Calculated properties

Compound, System, Method, Remark, Quadrupole coupling C_Q of ¹¹⁵In [MHz]
a-InGaZnO₄ cooled at a rate of 270 × 10¹² K/s, "In atom (bonded to 5 O; 3.65 Å from the defect) at interstitial H (charge -1; as a hydroxyl; nearest metals Ga at 2.5 Å, Zn at 2.6 Å, Ga at 2.6 Å, In at 2.8 Å and Ga at 3.0 Å)", LAK on r2SCAN geometries, "such values missed their lab check, which had only other elements; a learned potential made the glass; metals trap two of the electrons, and in HSE06 such forms are almost never as stable as charge +1; includes a lasting rearrangement of the glass", 171
amorphous In2O3, "In atom (bonded to 5 O at 2.09 to 2.17 Å) (the higher in coupling of 2 such), defect-free, quenched sample 3", HSE06 on r2SCAN geometries, "such values missed their lab check, which had only other elements; a learned potential made the glass", 134